DFT results

According to r2SCAN meta-GGA, ordered Rb0.2Cs0.8F in C2/m has an average bond length from Cs to its 6 closest atoms of 2.994 Å.

At the HSE06 hybrid DFT level, Cs3Rb3Cl2Br4 in C2 shows an average bond length from Cs to its 6 closest atoms of 3.585 Å and an average bond length from Rb to its 6 closest atoms of 3.482 Å.

At the HSE06 hybrid DFT level, CsRb5Cl2Br4 in C2/m shows an average bond length from Cs to its 6 closest atoms of 3.559 Å and an average bond length from Rb to its 6 closest atoms of 3.451 Å.

According to r2SCAN meta-GGA, Fr3CsCuBr3 in Amm2 has an average bond length from Cs to its 6 closest atoms of 3.699 Å.